Calculated properties

Compound; System; Method; Remark; Result
oxygen vacancy (V_O) close to the interface between amorphous SiO2 and amorphous InGaZnO4 (model 2); 3.2 Å into the a-InGaZnO4 from interface 1; HISS; "one site in one model; one charge is only metastable; the defect moves or rebonds away from this site; an unsure charge correction; a lower structure may be missing; the same calculation in HSE06 missed its lab check"; (+2/+1) charge transition level above the a-InGaZnO4 VBM 4.63 eV
trisilylamine adsorbed on Ge(100)-(2×1), with one OH and one H on each dimer, and every OH on the same side of the row; non-dissociative adsorption, θ = 0.78 nm⁻²; ωB97M-V//r2SCAN+rVV10; "not checked against measurements; at best metastable, as a reacted form is lower in r2SCAN+rVV10"; E_ads (negative for stable adsorption) -0.73 eV